Simulation summary

gas-phase reaction WF4 + NH3 → WF3(NH2) + HF by ωB97M-V//PBE0-D3(BJ) (remark: not checked against measurements; spin-contaminated; the barrier from the reactants' complex may be much higher) → activation enthalpy at 298 K (one step, from separated reactants) 57.1 kJ/mol, Gibbs energy of activation at 298 K and 1 bar (one step, from separated reactants) 99 kJ/mol, Gibbs energy of activation at 500 K and 1 bar (one step, from separated reactants) 128 kJ/mol, Gibbs energy of activation at 700 K and 1 bar (one step, from separated reactants) 156 kJ/mol